1. hexagonal Ba6 Ge1 N2 Te1 [P-6m2, No. 187], (0001) plane strained biaxially by -1%: HSE06@PBE (remark: doubtful: the step to a band edge, which was taken from another method's bands, may not hold here) calculated minimum direct band gap 0.640 eV
2. monoclinic Ge2 Si2 Sn1 [Cm, No. 8], (100) plane strained biaxially by -1%: PBEsol (remark: doubtful: the gap is so narrow that the bands may be crossed or inverted) calculated minimum direct band gap 0.437 eV